Computed values

At the rev-vdW-DF2 level, the band of the C-O stretch of CO bonded to Mo (the lower in wavenumber of 2 such; 4 modes per cell) at the reacting site after the step Mo(CO)6 → Mo(CO)5* + CO on α-cristobalite SiO₂(101) surface with 4.9 single silanol groups per nm² (1.6 nm² cell) (remark: not checked against measurements; the product may have lower forms) shows an IR intensity per cell with the field normal to the surface of 760 km/mol.
According to rev-vdW-DF2, the band of the bend of SiH bonded to three Si (2 modes per cell) at the reacting site before the step N-H* + SiMe3(NMe2) → N-SiMe3* + HNMe2 on 2×1-reconstructed (100) face of silicon with each row consisting of identically oriented NH₂–Si–Si–H dimers (1.2 nm² cell) (remark: not checked against measurements) has an IR intensity per cell with the field normal to the surface of 0.5 km/mol.